First-principles data

r2SCAN meta-GGA predicts that monoclinic Ru$_3$U$_2$Si$_5$ [C2/c] has a ΔE$_f$ of -0.71 eV per atom.